DFT results

Q: What does r2SCAN give for monoclinic HfK4O4 [C2/c]?
A: The magnetic moment per atom is 0.0 μB/atom.

Q: What does r2SCAN+rVV10 give for cubic CrIS [F-43m]?
A: The atomic volume is 26 Å3/atom.

Q: What does r2SCAN, for the best-conducting or the mean polarisation give for orthorhombic BaNa2Pt [Cmcm]?
A: The lowest plasmon resonance energy (max-conductivity or avg. polarization) is 6.45 eV.

Task: estimate the r2SCAN result for triclinic NaNbSi2O7·3H2O [P1].
Answer: atomic volume 10 Å3/atom